Formula; System; Method; Remark; Classical electron capture barrier at charge 0 from the configuration coordinate diagram [eV]; Marcus barrier for electron capture in charge state 0 [eV]
monoclinic HfO2; Au_{Hf}, net spin 1 μB at charge 0 and 0 μB at charge -1; DD-r2SCAN; "one charge is never the lowest (negative U); such barriers missed their lab check, and real ones can be far lower"; 2.15; 2.25